crystal, space group, case, functional, remark, result
β-Si3N4(0001) with 6.0 NH2 and 6.0 NH per nm², -, "band of the scissor of NH2 bonded to Si (4 modes per cell) at the reacting site after the step Ru(dmbd)(CO)3 → Ru(dmbd)(CO)2* + CO (dmbd = 2,3-dimethylbutadiene), 1.5 nm² cell", r2SCAN+rVV10, such values missed their lab check in r2SCAN+rVV10; the product may have lower forms, intensity-weighted ⟨ν̃_harm⟩ 1543 cm-1; harmonic wavenumber with deuterium substituted for hydrogen 1159 cm-1
bare TiN(100) surface, -, "reaction Ta(NMe2)5 → Ta(NMe2)4* + NMe2* (dissociative adsorption), periodic surface cell, 1.16 nm²", RPBE//r2SCAN+rVV10, not checked against measurements; the path was followed in a higher electronic state, reaction energy relative to the separated reactants 2.70 eV
amorphous oxide with a metal composition of In:Ga:Zn = 4:1:1, -, "Ga atom (bonded to 4 O; 2.85 Å from the defect) at interstitial H (charge +1; as a hydroxyl; nearest metals Zn at 2.4 Å, Zn at 2.5 Å, In at 2.6 Å, Ga at 2.6 Å and Ga at 2.8 Å)", LAK on r2SCAN geometries, "such values missed their lab check; a learned potential made the glass; the sign means little, as η is near 1", NQCC C_Q for Ga-71 11.4 MHz
amorphous HfO2 with 6.7 OH per nm², -, "C atom (in C6H16HfN2; bonded to 3 H and N; one of 2 alike) of the adsorbed product of the step O-H* + O-Hf(NEtMe)3* → (O)2Hf(NEtMe)2* + HNEtMe (earlier: Hf(NEtMe)4 binds at O-H and loses NEtMe as HNEtMe), coverage 0.84 per nm²", PBEsol ΔSCF on r2SCAN+rVV10 geometries, "its lab check passed, but had no case like this; one small patch, and a learned potential made the glass; the product may have lower forms", "C 1s BE (vs. E_vac of the adsorbate-free surface, one-point calibration to experiment) 289.82 eV"
hydrogenated amorphous carbon (a-C:H) with 36% H (modelled as C96H54), -, "reaction C=C + HBr → C(Br)-CH of one molecule with one C=C bond, at one 1.34 Å bond picked as typical, with the attacked C bonded to 1 H and 2 C, and the double bond's other C to 3 C at angles of 114° and 123° to the bond", r2SCAN+rVV10, the glass is a bond-switching model; the highest of 2 saddles, ZPE correction to the barrier measured from the separated reactants (free gas and empty glass) 0.17 eV
amorphous oxide with a metal composition of In:Ga:Zn = 3:1:1, -, "mean spectrum of 8 random O atoms, melt-quench model no. 8, without defects, 1 eV smearing, energy calibration from the experimental ZnO peak position", r2SCAN with half a core hole, such values missed their lab check; a learned potential made the glass, oxygen K-edge XAS onset (0.25 Mb cross-section threshold) 531.56 eV; center of mass of the O K-edge XAS spectrum between 528 and 548 eV 538.59 eV; energy of the 1st of 2 peaks in the oxygen K-edge X-ray absorption spectrum 534.9 eV; hν at the 2nd of 2 O K-edge absorption maxima 537.8 eV
HZO, Pc, "Sr_Hf–W_Hf, polar o-phase, (001) planes stacked Hf/Zr/Hf/Zr, q = +1, spin state S = 1/2, local symmetry ~C1", PBEsol on HSE06 geometries, this charge is never the stable one, summed spin population Σρ(Hf) -0.01 electrons; summed spin population Σρ(O) 0.99 electrons; summed spin population Σρ(Sr) 0.02 electrons; summed spin population Σρ(W) 0.00 electrons; summed spin population Σρ(Zr) 0.00 electrons
gallium(III) arsenide, F-43m, "Sn_Ga at the As core of the vacancy-type Frank partial, (111) stacking fault bounded by a 1/3⟨111⟩ partial running along ⟨110⟩, minimum-energy core found, linear defect density 1 per 16.0 Å", r²SCAN, "not checked against measurements; includes the potential of a charged line, which depends on the cell", "charge transition level ε(+1/-1) at the dislocation core, relative to the bulk VBM 0.66 eV"
MgO, Fm-3m, "Cu on Mg's site, net spin 2 μB at charge +1 and 1 μB at charge 0", r²SCAN, -, ΔQ in the one-dimensional configuration coordinate diagram (+1/0) 1.22 amu^½ Å; largest atomic displacement between the +1 and 0 charge states 0.13 angstrom
"step SiH2I2* → SiH2I* + I* on I-precovered CoSi(100) (Co/Si termination, 5.1 I nm⁻²)", -, cell cross-section 1.17 nm^2, optB88-vdW//rev-vdW-DF2, "the same calculation in rev-vdW-DF2 missed its lab check on clean surfaces' barriers; the layer rearranges into a higher form than its reference, and a lower one may exist; the search may have missed a lower arrangement of the layer; any barrier to entering the layer is left out; only an estimate, as no saddle converged", transition-state energy referenced to the vapor-phase reactant 0.97 eV
"AlGaS2Se monolayer (α-In2Se3 type, S-Al-Se-Ga-S bottom to top)", -, "reversed form, fourfold metal above, in the cell of the polar form with fourfold metal below", r2SCAN+rVV10, not checked against measurements, top of the valence band at 0.12 of the distance from Γ to M referred to the vacuum level above -5.184 eV; CBM at Γ vs. vacuum (top surface) -3.489 eV
amorphous In-Ga-Zn oxide (In:Ga:Zn = 2:3:1), -, "O atom (bonded to 1 In and 2 Ga at 1.82 to 2.32 Å), defect-free, quenched sample 5", HSE06 on r2SCAN geometries, such values missed their lab check; a learned potential made the glass, ¹⁷O C_Q 5.85 MHz
Ge4SeS3, P-1, "Cu_Ge, ordered alloy, Wyckoff 2i, site coordination 2 S + 1 Se, d_avg = 2.48 Å", r2SCAN+rVV10 with HSE06 band edges, less sure for a partly filled d or f shell; a charge may not be stable; this method missed its lab check, (−/3−) thermodynamic transition level above the valence band edge 1.49 eV; (−/3−) thermodynamic transition level below the conduction band edge 0.13 eV
zinc-blende GaSb, F-43m, Rh on Ga's site, DD-RSH-CAM, a charge may not be stable, minimum stable charge state -2 e
molybdenum monocarbide, P-6m2, Fe_Mo, r²SCAN, not checked against measurements, "defect formation energy of dissolved Fe, chemical potentials fixed by bulk Fe and bulk Mo 2.34 eV"
CO2 adsorbed on Ir(211) already carrying 5.5 O adatoms per square nanometre, -, cell cross-section 1.09 nm^2, r2SCAN+rVV10//rev-vdW-DF2, the same calculation in rev-vdW-DF2 missed its lab check on clean surfaces, adsorption energy (negative values indicate binding) -0.36 eV